Computed values

* MgPd2Sn (Fm-3m): DFT-r2SCAN E_form -0.67 eV per atom